PdIn2 (space group Fm-3m), (111) surface, 7.3 Å film by HISS (remark: doubtful: it includes the strain energy of another functional's geometry) → surface energy γ 0.85 J/m^2
YHfN2 (space group R-3m), (11-20) surface, 9.8 Å film by SevenNet-0 (machine-learned potential) → surface energy γ 1.79 J/m^2
Sc6Ru5Co (001) (space group Immm), 13.4 Å film by GGA-PBEsol → surface energy γ 2.06 J/m^2
K2NaCdF6 (space group I4/m), (100) surface, 12.0 Å film by r²SCAN → surface energy γ 0.44 J/m^2
Zr2C (space group R-3m), (10-11) surface, 11.3 Å film by GGA-PBEsol → surface energy γ 2.36 J/m^2
Ba2InTe4 (100) (space group P21/m), 7.8 Å film by PET-OMat-S (machine-learned potential) → surface energy γ 0.28 J/m^2
Rb2NiCl5 (100) (space group I4mm), 10.5 Å film by r2SCAN+rVV10 → surface energy γ 0.23 J/m^2
Mg2RuH6 (space group Fm-3m), (111) surface, 7.6 Å film by HSE12 (remark: doubtful: it includes the strain energy of another functional's geometry) → surface energy γ 0.50 J/m^2
Y3Pt2AgIn3 (space group P-62m), (10-10) surface, 13.3 Å film by MACE-MPA-0 (machine-learned potential) → surface energy γ 1.14 J/m^2
NbTi2SiC4 (space group P3m1), (11-20) surface, 4.9 Å film by optB88-vdW (remark: doubtful: it includes the strain energy of another functional's geometry) → surface energy γ 2.09 J/m^2
MgH2OCl2 (100) (space group Pnma), 13.2 Å film by GGA-PBEsol → surface energy γ 0.25 J/m^2
ZnBi2O4 (010) (space group C2/m), 5.1 Å film by GGA-PBEsol → surface energy γ 0.74 J/m^2
CaMg4Pd2 (001) (space group P42/mnm), 4.4 Å film by GGA-PBEsol → surface energy γ 0.94 J/m^2
Mo2Ru5 (space group R-3m), (0001) surface, 15.5 Å film by PET-OMat-S (machine-learned potential) → surface energy γ 1.77 J/m^2
CoCuSn2 (11-20) (space group P-6m2), 4.0 Å film by r²SCAN → surface energy γ 1.11 J/m^2
CaLaAgTe3 (010) (space group P21/m), 4.3 Å film by HISS+SOC (remark: doubtful: it includes the strain energy of another functional's geometry) → surface energy γ 0.47 J/m^2
VB3 (001) (space group C2/m), 11.0 Å film by PET-OMat-S (machine-learned potential) → surface energy γ 3.12 J/m^2
HfZrAs2S2 (100) (space group Imm2), 7.1 Å film by MACE-MPA-0 (machine-learned potential) → surface energy γ 1.11 J/m^2
SrPdP (space group P-6m2), (11-20) surface, 8.2 Å film by HSE (remark: doubtful: it includes the strain energy of another functional's geometry) → surface energy γ 1.05 J/m^2
SrPtO3 (11-20) (space group R-3), 5.5 Å film by GGA-PBEsol → surface energy γ 1.05 J/m^2
Ir5Rh4Co (101) (space group P4/mmm), 10.6 Å film by r²SCAN (remark: doubtful) → surface energy γ 2.75 J/m^2
Y6C2PS3 (010) (space group C2/m), 5.6 Å film by r2SCAN+SOC → surface energy γ 1.98 J/m^2
HfTa2NbN4 (11-20) (space group P3m1), 4.5 Å film by PET-OMat-S (machine-learned potential) → surface energy γ 2.11 J/m^2
ordered In0.75Ga0.25Te (11-20) (space group R-3m), 6.4 Å film by HSE (remark: doubtful: it includes the strain energy of another functional's geometry) → surface energy γ 0.26 J/m^2